Calculated properties

With r2SCAN + spin-orbit coupling, we obtain for Ni5RuZn4 in P4/mmm an orbital contribution to the Ru magnetic moment with spins oriented along the c axis of 0.016 μ_B and a m_orb(Ru) for M ∥ a of 0.012 μ_B.

With HSE06 + spin-orbit coupling, we obtain for valence-band holes in In₂Ga₃As₃S₃ in Pmm2 a peak thermoelectric power factor per relaxation time at 300 K for a thermopower magnitude of 100 μV/K or more of 5.7 ×10¹⁰ W/(m K² s).

Calculations on TaFeRh2 in P4/mmm with r2SCAN + spin-orbit coupling yield a MCA constant of -0.80 MJ/m³ and an E_MAE of -0.29 meV per magnetic atom.

With r²SCAN, we obtain for RuPd2Pt2 in R-3m a V_zz at the Pt nucleus of 7.02 ×10²¹ V/m² and a η of the EFG at Pt of 0.00.

With r2SCAN with HSE06 band edges, we obtain for a Cr-on-vanadium substitution (Cr_V) in AlVO₄ in P-1 (site 2i at 0.48 0.2 0.38, in the growth that favours it most) a formation energy (E_F = E_g/2) of 1.06 eV.

With r2SCAN+rVV10, we obtain for Cs₂OsP₂ in Ibam a V_zz at the Os nucleus of -6.30 ×10²¹ V/m² and a η of the EFG at Os of 0.70.

Calculations on an Ag interstitial (Agᵢ) in delafossite AgScO₂ (in equilibrium with the phases into which the crystal would decompose) with r2SCAN with HSE06 band edges yield an E_f(q = +1, E_F = E_VBM) of 0.51 eV.

With HSE, we obtain for Cs₆Cl₅ in C2/m a computed electronic band gap of 0.70 eV.

With r2SCAN with HSE06 band edges, we obtain for a vanadium-on-Hf substitution in Ba₂Hf₃O₈ in C2/m (site 4h at 0 0.26 0.5, in the growth that favours it most) an E_f(q = +1, E_F = E_VBM) of -2.48 eV, an E_f(q = 0, E_F = E_VBM) of 0.38 eV, an E_f(q = -1, E_F = E_VBM) of 4.09 eV and an E_f(q = -2, E_F = E_VBM) of 8.67 eV.

Calculations on a neutral vacancy on the Fe sublattice (VFe) in Fe₅Al₈ in I-43m (site 12e at 0.36 0 0, Fe-rich) with r²SCAN (remark: ends as Al on Fe's site beside a vacancy of Al) yield a change in net magnetic moment of 3.1 μ_B.

Calculations on Ti vacancy in Ti2SnO6 in P-31m with r2SCAN with HSE06 band edges yield a N_unpaired (q = +2) of 2.

With HSE06 + spin-orbit coupling, we obtain for electrons in PtO in P42/mmc a Seebeck coefficient S at T = 300 K and doping concentration 1e+18 cm⁻³ of -639 μV/K, a Seebeck coefficient S at T = 300 K and doping concentration 1e+19 cm⁻³ of -441 μV/K, a Seebeck coefficient S at T = 300 K and doping concentration 1e+20 cm⁻³ of -247 μV/K and a Seebeck coefficient S at T = 300 K and doping concentration 1e+21 cm⁻³ of -84 μV/K.